Computed values

ScNi2AsO6 (R3); DFT (LDA); largest spin moment on one atom: 1.349 μB
matlockite-type BaFCl (1 0 0) (P4/nmm), 8.7 Å thick; hybrid DFT (HSE06); ionization potential: 7.19 eV
MnCuZn6 (P4/mmm), point defect Mn_Cu⁰, relative to the pure elements, supercell of 32 atoms; DFT-PBEsol; formation energy: 0.37 eV
PdNb2S6 (C2/m), point defect Cl_S (site 1 of 3), 5.56% Cl doping; r2SCAN+SOC; density of states within about 0.4 eV of the Fermi level: 0.173 states/eV per atom
D019 WCo3, point defect Au_Co, 1 out of 18; HISS; density of states within about 0.4 eV of the Fermi level: 0.432 states/eV per atom; spin polarisation near the Fermi level: 28.04 %; net spin moment of the cell: 24.56 μB; largest spin moment on one atom: 1.855 μB
Ca2BN2Cl (Pnma), (001) surface, 13.4 Å film; DFT-PBEsol; surface energy: 1.71 J/m2
Zr6In4AlGa (I4/mmm); DFT-PBEsol; bulk modulus: 106 GPa
Zr6CoIn2 (P-62m), point defect Mg_In, 25% Mg doping; PBEsol+DMFT; largest lasting moment of a d shell in the paramagnet: 0.104 μB; largest instantaneous moment of a d shell: 1.446 μB
Hf2FePtSb2 (I-42d); DFT (r2SCAN); hole mass (harmonic mean over directions): 1.196 m_e; shear modulus (Hill average): 75.77 GPa; Young's modulus (Hill average): 195.0 GPa; elastic constant C11: 253.9 GPa; elastic constant C12: 105.6 GPa
InGaB2As4 (0 1 0) (P1), 3.7 Å thick; DFT-PBEsol; surface energy: 0.52 J/m2
zinc silicate (Zn2SiO4) (I-42d), point defect Mo_Si, 1 out of 6; r2SCAN+rVV10; substitution energy: 5.06 eV
potassium orthovanadate (K3VO4) (I-42m), (1 0 0)-oriented surface, 5.6 Å thick; r2SCAN+rVV10; ionization potential: 3.95 eV
monoclinic tungsten diarsenide (WAs2) (No. 12), Br dopant on an As site (6-fold site), 1 in 24; DFT (r2SCAN); substitution energy: 2.15 eV
RhAsP (0 0 1) (P21/c), 8.2 Å thick; DFT (LDA) (remark: doubtful: it includes the strain energy of another functional's geometry); surface energy: 1.50 J/m2
InNiGe (1 1 0) (F-43m), 10.4 Å thick; DFT (r2SCAN); density of states within about 0.2 eV of the Fermi level: 0.455 states/eV per atom
Nb2MoAl3N6 (P3m1), point defect H_i⁰, cell size N_atoms = 48; DFT (r2SCAN) (remark: doubtful: the cells may differ in a second way, such as a distortion that only some of them made, so their differences needn't come from the stated change); density of states within about 0.4 eV of the Fermi level: 0.344 states/eV per atom
MoSn2 (I4/mcm), point defect Al_Sn, 1 out of 16; AM05 (remark: doubtful: it includes the strain energy of another functional's geometry); substitution energy: 0.35 eV
barium metatantalate (BaTa2O6) (P-31m); GAM (remark: doubtful: it includes the strain energy of another functional's geometry); formation energy: -2.60 eV/atom
Hf3ZrTiN5 (R3m), point defect V_N⁰ (site 2 of 5), relative to the pure elements, supercell of 40 atoms; OFR2 (remark: doubtful: it includes the strain energy of another functional's geometry); formation energy: 3.74 eV
Cd3ZnSTe3 (R3m); HSE12; calculated smallest direct gap: 1.409 eV
NbCoPb (F-43m); DFT (LDA); bulk modulus: 168 GPa
Ba4Ta2O9 (P63/m); hybrid DFT (HSE06) (remark: doubtful: it includes the strain energy of another functional's geometry); formation energy: -3.10 eV/atom
Pb3S2Se (Cm), point defect V_Se⁰ (site 2 of 2), cell size N_atoms = 36; DD-r2SCANH; calculated widest gap near the Fermi level: 0.661 eV; calculated gap between filled and empty levels: 0.441 eV
ZrTi2WC4 (C2/m); DFT-PBEsol; formation energy: -0.71 eV/atom
Ta2Nb2CN3 (P-3m1), (11-20) surface, 6.1 Å film; r2SCAN+SOC (remark: doubtful: it includes the strain energy of another functional's geometry); surface energy: 2.52 J/m2
YPd2Si (10-10) (P63/mmc), 3.7 Å thick; DFT (r2SCAN); mean distance to the nearest neighbour: 2.577 Å; distance between the film's outermost nuclei: 2.461 Å; shortest distance between two atoms: 2.554 Å
orthorhombic bismuth ferrite (0 0 1), 5.4 Å thick; DFT (r2SCAN) (remark: not the ground state); magnetic moment: 1.00 μB/atom
VGeSb (1 0 0) (P4/nmm), 3.6 Å thick; DFT (LDA); magnetic moment: 0.61 μB/atom
La2NbO5 (I4/m), point defect F_i⁰, relative to the pure elements, supercell of 32 atoms; r2SCAN+D3(BJ); formation energy: -1.66 eV
La2Ta4Si3GeC2 (I4mm); DFT (r2SCAN); formation energy: -0.67 eV/atom
MgGaAlSe3Te (P1), point defect Ga_Te⁰, cell size N_atoms = 35; WC; calculated gap between filled and empty levels: 0.402 eV
tetracalcium trialuminate (Ca4Al6O13) (I-43m), point defect Hg_Al, 1 out of 12; PBEsol+D3(BJ); net spin moment of the cell: 1 μB; largest spin moment on one atom: 0.118 μB